Task: estimate the HISS result for a Ga–Te defect pair (Ga_Si–Te_Si) in diamond cubic elemental silicon (space group Fd-3m) (net spin 0 μB at charge +1 and 1 μB at charge 0) (remark: depends on the cell's size; such values missed their lab check).
Answer: PL band width W(0 K) for hole capture by the 0 state 0.06 eV

Task: estimate the HISS result for interstitial H next to interstitial O in monoclinic HfO2 (space group P21/c) (net spin 1 μB at charge -2 and 0 μB at charge -3, in a metastable form at charge -3) (remark: one charge is never the lowest (negative U); the pair isn't bound at some charges; one vibration describes it poorly; the host also self-traps holes; such values missed their lab check).
Answer: PL band width W(0 K) for hole capture by the -3 state 0.44 eV

Q: What does DD-r2SCAN give for a Mg–P defect pair (Mg_Si–P_C) in 4H-carborundum (space group P6_3mc) (on the quasi-cubic site of C and the quasi-cubic site of Si, net spin 1 μB at charge 0 and 0 μB at charge -1) (remark: such values missed their lab check)?
A: The emission FWHM at 0 K for electron capture in charge state 0 is 0.42 eV and the PL band width W(0 K) for hole capture by the -1 state is 0.36 eV.